{"formula": "cubic GaP", "sg": "F-43m", "case": "interstitial H at the core of the 30° Shockley partial dislocation with P core atoms, Burgers vector 1/6⟨112⟩, line along ⟨110⟩, glide plane (111), core structure: glide set, with its core atoms paired along the line, one defect per 15.4 Å of line", "xc": "r²SCAN", "nearest-neighbour distance of H in the bulk, charge state +1 [angstrom]": 1.42, "Löwdin charge of H in the bulk, charge state +1 [e]": -0.02}